DFT results

C interstitial (C_i) near the interface, nitrided SiO$_{2}$ on 4H-SiC polar faces, 0.6 Å into the amorphous SiO2 from interface 2, the C face, (000-1), of 4H-SiC against nitrided SiO2, bonded to 1 N + 1 O + 1 Si at charge +2, bonded to 1 N + 1 O + 2 Si at charge -2 / HISS (remark: one site in one model; includes a wider rearrangement of the stack; the same calculation in HSE06 missed its lab check) / effective correlation energy U (charge -1) 1.01 eV